Simulation summary

When TiBa7N6 [Pbcn] is calculated with HSE, the calculated band gap is 2.07 eV.
We ran r²SCAN+U on CrSrKF6 [P-31c] and found that its me* (∥ ab) is 28 mₑ and its electron mass parallel to the c-axis is 22 mₑ.
We ran r²SCAN on GaRh5La2B2 [P4/mbm] and found that its lanthanum 5d density of states at the Fermi energy per eV per lanthanum atom is 0.18, its lanthanum 4f density of states at the Fermi energy per eV per lanthanum atom is 0.025, its rhodium 4d density of states at the Fermi energy per eV per rhodium atom is 0.39, its gallium 4s density of states at the Fermi energy per eV per gallium atom is 0.043, its gallium 4p density of states at the Fermi energy per eV per gallium atom is 0.36 and its boron 2p density of states at the Fermi energy per eV per boron atom is 0.18.
When MnKRbF6 [F-43m] is calculated with r²SCAN+U, the dNN(Mn–F) is 1.81 Å, the dNN(K–F) is 2.95 Å and the dNN(Rb–F) is 2.95 Å.
When ZnRh4Sr2Ge3 [P-4m2] is calculated with r²SCAN (remark: metallic, and in good metals electrons carry most of the heat), the bulk/shear modulus ratio is 2.60, the longitudinal speed of sound is 4.77 km/s, the S-wave velocity VS is 2.41 km/s, the average speed of sound is 2.70 km/s, the θ_Debye is 303 K and the κL,min is 0.76 W/m-K.
We ran r²SCAN on Ag2F5 [C2/m] and found that its stiffness matrix element C46 is 8.0 GPa.
We ran r²SCAN on MnCo2Ge [P4/mmm] and found that its Vzz(Co) is 3.96 ×10²¹ V/m², its cobalt electric field gradient (EFG) asymmetry parameter is 0.61, its magnitude of the Co quadrupole coupling constant is 40.2 MHz, its highest Co NQR frequency is 8.29 MHz, its Vzz(Mn) is -4.24 ×10²¹ V/m² and its manganese electric field gradient (EFG) asymmetry parameter is 0.00.
We ran r²SCAN on BiInSc4O [Cmcm] and found that its product of resistivity and electron mean free path along the least favourable axis is 38.7 ×10⁻¹⁶ Ω m² and its spin polarisation of the current is 28 %.